Compound; Case; Theory; Remark; Result
Al(CH2CHCH2)(CH3)2 on the mixed aluminum/cobalt-terminated CoAl (110) surface; -; rev-vdW-DF2; "a bond is so stretched that an adsorbate may be little more than its pieces; some starts fell apart, so it may be short-lived"; "shortest interfacial Al–Co bond, adsorbate Al to surface Co 2.39 Å; shortest Al_ads–Al_surf distance 2.97 Å; shortest interfacial C–Co bond, adsorbate C to surface Co 2.06 Å; longest C–C bond in the adsorbed species 1.48 Å; longest Al–C bond in the adsorbed species 2.00 Å"
Al(NMe2)3 adsorbed on bare CoSi2(111), ending in a Si-Co-Si trilayer; coverage 0.91 per nm², intact; r2SCAN+rVV10; -; "closest bonding distance of adsorbate Al to surface Co 2.42 Å; closest bonding distance of adsorbate N to surface Si 1.91 Å; largest adsorption-induced change in Al-N bond length 0.237 Å; largest adsorption-induced change in C-N bond length 0.042 Å; largest adsorption-induced change in C-H bond length -0.013 Å"